formula, space group, system, theory, result, measured
triclinic Au3P4Sc2, #2, -, r2SCAN+rVV10, cell volume per atom 20.9 Å^3/atom, -
monoclinic As2CaCu2Mg, #11, -, r2SCAN, cell volume per atom 17.8 Å^3/atom, -
PbO2, P-3m1, -, vdW-DF-cx, ρ_calc 8.92 g/cc; E_compound − E_competing phases 115 meV per atom, "PbO2 (plattnerite, P42/mnm): density = 9.42 g/cm³ (natural mineral)"
rhombohedral CoMn4, #166, -, r2SCAN, largest local moment 3.56 Bohr magnetons; saturation magnetization 0.00 T; modulus of the electron spin polarization P(E_F) 0.00 %; magnetic energy difference ΔE = E_other − E_FM (lowest-energy other order) -187 meV per magnetic atom, -
monoclinic CPt3Te, #14, -, r2SCAN+rVV10, ρ_calc 13.43 g/cc; E_compound − E_competing phases 96 meV per atom; energy of cohesion 5.77 eV per atom; Fermi-level density of states 0.65 per eV per atom, -
hexagonal cobalt(II) oxide, -, -, r2SCAN+U, net magnetization 0.00 μB per atom, -
Mn5Pd3, Cmmm, -, r2SCAN, "energy gain of noncollinear order over the lowest collinear state 0.0 meV per magnetic atom; stabilisation energy of non-collinear magnetic order at fixed crystal structure 0.0 meV per magnetic atom; energy gain of noncoplanar order over the lowest coplanar or collinear state 0.0 meV per magnetic atom; energy gain ΔE of the lowest spin order identified, collinear or noncollinear, vs. the candidate's own order 0.0 meV per magnetic atom; resultant moment per magnetic site with spin orientations relaxed 0.61 Bohr magnetons; μ₀M (noncollinearity allowed) 0.31 T", -
tetragonal dicobalt silicide, #140, -, r2SCAN, largest local moment 1.28 Bohr magnetons; saturation magnetization 0.00 T; modulus of the electron spin polarization P(E_F) 0.00 %; magnetic energy difference ΔE = E_other − E_FM (lowest-energy other order) -19 meV per magnetic atom, -
triclinic Mo6Se6Sr, #2, -, r2SCAN+rVV10, ρ_calc 6.45 g/cc; E_compound − E_competing phases -2 meV per atom; energy of cohesion 4.97 eV per atom, -
orthorhombic κ-gallium oxide, -, -, r2SCAN, net magnetization 0.00 μB per atom, -
rhombohedral Au3C3La, #166, -, r2SCAN, net magnetization 0.00 μB per atom, -
AgMnSbO4F2, P21/c, -, r2SCAN+U, ρ_calc 6.16 g/cc; E_compound − E_competing phases 17 meV per atom, -
CsCuFe2Se4, Ccc2, -, r2SCAN, ΔH_f -0.69 eV per atom, -
tetragonal CFeY, #131, "double counting: fixed, bands: pbesol, kelvin: 600", PBEsol+DMFT at 600 K with a fixed double counting, "magnetic-ion character at the poorer band edge in DMFT, set to 0 if gapless or if a wide band determines the gap 0.00 %", -
orthorhombic hafnium carbonate, #60, non-spin-polarized, r2SCAN+rVV10, ΔH_f -2.17 eV per atom, -
orthorhombic PRhW, #62, non-spin-polarized, r2SCAN+rVV10, ρ_calc 13.05 g/cc; energy of cohesion 6.36 eV per atom; Fermi-level density of states 0.284 per eV per atom, -
rhombohedral CTi6, #148, -, r2SCAN, shear modulus G 69 GPa; elastic modulus (E) 177 GPa, -
CaAl2O4, P21/c, -, r2SCAN, ΔH_f -3.32 eV per atom, formation enthalpy = -2323 kJ/mol (298 K)
monoclinic KNbSe2, #8, -, r2SCAN+rVV10, shear modulus G 33 GPa; elastic modulus (E) 84 GPa, -
monoclinic CuGaO, #12, -, r2SCAN, ΔH_f -1.16 eV per atom, -
tetragonal cesium uranate, #139, -, HSE06, cell volume per atom 20.9 Å^3/atom, -
CrCu13Ge3S16 colusite, -, -, r2SCAN+DMFT at 600 K with a fixed double counting, "magnetic-ion character at the poorer band edge in DMFT, set to 0 if gapless or if a wide band determines the gap 0.00 %", -
C14 Laves phase NbFe2, P63/mmc, (11-21) surface, r2SCAN, surface energy per unit area 2.77 J m⁻², -
monoclinic MoO6VY2, #14, -, HSE06, net magnetization 0.00 μB per atom, -